Simulation summary

At the GAM level, InAs (space group Pa-3) shows a lowest zone-centre optic mode frequency (negative when imaginary) of 45.90 cm-1.
According to r2SCAN meta-GGA, InVO4 (space group Cmcm) (+0.75% shear strain between [010] and [001]) has a lowest zone-centre optic mode frequency (negative when imaginary) of 107.6 cm-1.
At the PET-MAD-S 1.6 (machine-learned potential) level, TaWRu4Pt2 (space group C2/m, monoclinic) shows a lowest zone-centre optic mode frequency (negative when imaginary) of 37.88 cm-1.
At the HSE06 hybrid DFT level, Hf2Ni (space group I4/mcm, tetragonal) shows a lowest zone-centre optic mode frequency (negative when imaginary) of 91.04 cm-1.